DFT results

Within r2SCAN+rVV10, K₂AuI (No. 11) is found to have a 3p orbital population per K atom (occupied states) of 6.0, an occupied K 3p band centre relative to the VBM of -14.19 eV, a 5d orbital population per Au atom (occupied states) of 9.9, an occupied Au 5d band centre relative to the VBM of -2.72 eV, a 5p orbital population per I atom (occupied states) of 5.7 and an occupied I 5p band centre relative to the VBM of -2.56 eV.
In₃ZrF₇ (No. 1) was studied in r2SCAN+rVV10, where its 5s orbital population per In atom (occupied states) equals 1.6, its occupied In 5s band centre relative to the VBM equals -2.29 eV, its 5p orbital population per In atom (occupied states) equals 0.7, its occupied In 5p band centre relative to the VBM equals -3.90 eV, its 4d orbital population per Zr atom (occupied states) equals 1.5 and its occupied Zr 4d band centre relative to the VBM equals -6.50 eV.
RbB3O5 (C2/c) was studied in r2SCAN, where its 4p orbital population per Rb atom (occupied states) equals 6.0, its occupied Rb 4p band centre relative to the VBM equals -8.75 eV, its 2p orbital population per B atom (occupied states) equals 1.1, its occupied B 2p band centre relative to the VBM equals -5.35 eV, its 2p orbital population per O atom (occupied states) equals 4.9 and its occupied O 2p band centre relative to the VBM equals -3.22 eV.
Pd₉PtCu₂ (No. 123) was studied in r2SCAN, where its 4d orbital population per Pd atom (occupied states) equals 9.3, its barycentre of the filled part of the Pd 4d band referenced to the Fermi energy equals -2.65 eV, its 5d orbital population per Pt atom (occupied states) equals 9.0, its barycentre of the filled part of the Pt 5d band referenced to the Fermi energy equals -2.90 eV, its 3d orbital population per Cu atom (occupied states) equals 9.8 and its barycentre of the filled part of the Cu 3d band referenced to the Fermi energy equals -2.01 eV.
LaPdSb (No. 194) was studied in r2SCAN+rVV10, where its 5d orbital population per La atom (occupied states) equals 2.0, its barycentre of the filled part of the La 5d band referenced to the Fermi energy equals -2.86 eV, its 4f orbital population per La atom (occupied states) equals 0.2, its barycentre of the filled part of the La 4f band referenced to the Fermi energy equals -2.05 eV, its 4d orbital population per Pd atom (occupied states) equals 9.3 and its barycentre of the filled part of the Pd 4d band referenced to the Fermi energy equals -3.43 eV.
CaRhBi₃ (No. 38) was studied in r2SCAN+rVV10, where its 4d orbital population per Rh atom (occupied states) equals 8.5, its barycentre of the filled part of the Rh 4d band referenced to the Fermi energy equals -2.30 eV, its 6s orbital population per Bi atom (occupied states) equals 1.8, its barycentre of the filled part of the Bi 6s band referenced to the Fermi energy equals -10.95 eV, its 6p orbital population per Bi atom (occupied states) equals 3.4 and its barycentre of the filled part of the Bi 6p band referenced to the Fermi energy equals -2.73 eV.
Within r2SCAN, Ba₂Lu(BO₃)₂Cl (No. 11) is found to have a 2p orbital population per B atom (occupied states) of 1.1, an occupied B 2p band centre relative to the VBM of -4.13 eV, a 2p orbital population per O atom (occupied states) of 5.0, an occupied O 2p band centre relative to the VBM of -2.47 eV, a 3p orbital population per Cl atom (occupied states) of 5.8 and an occupied Cl 3p band centre relative to the VBM of -2.17 eV.
Sc₈Se (No. 189) was studied in r2SCAN, where its 3d orbital population per Sc atom (occupied states) equals 1.9, its barycentre of the filled part of the Sc 3d band referenced to the Fermi energy equals -0.95 eV, its 4p orbital population per Se atom (occupied states) equals 4.8 and its barycentre of the filled part of the Se 4p band referenced to the Fermi energy equals -5.02 eV.
RhIrBr6 (C2) was studied in r2SCAN+rVV10, where its 4d orbital population per Rh atom (occupied states) equals 7.8, its occupied Rh 4d band centre relative to the VBM equals -2.46 eV, its 5d orbital population per Ir atom (occupied states) equals 7.6, its occupied Ir 5d band centre relative to the VBM equals -2.37 eV, its 4p orbital population per Br atom (occupied states) equals 5.2 and its occupied Br 4p band centre relative to the VBM equals -3.20 eV.
Within r2SCAN+rVV10, Cs3YTh2Te6 (C2/m) is found to have a 5s orbital population per Te atom (occupied states) of 1.7, a barycentre of the filled part of the Te 5s band referenced to the Fermi energy of -12.01 eV, a 5p orbital population per Te atom (occupied states) of 4.7 and a barycentre of the filled part of the Te 5p band referenced to the Fermi energy of -3.52 eV.
FeNi₅Pd₁₂ (No. 65) was studied in r2SCAN, where its 3d orbital population per Fe atom (occupied states) equals 6.4, its barycentre of the filled part of the Fe 3d band referenced to the Fermi energy equals -4.01 eV, its 3d orbital population per Ni atom (occupied states) equals 8.7, its barycentre of the filled part of the Ni 3d band referenced to the Fermi energy equals -2.11 eV, its 4d orbital population per Pd atom (occupied states) equals 9.3 and its barycentre of the filled part of the Pd 4d band referenced to the Fermi energy equals -2.95 eV.
Within r2SCAN, BaSr₄H₁₀ (No. 166) is found to have a 5p orbital population per Ba atom (occupied states) of 6.0, an occupied Ba 5p band centre relative to the VBM of -12.67 eV, a 1s orbital population per H atom (occupied states) of 1.6 and an occupied H 1s band centre relative to the VBM of -2.16 eV.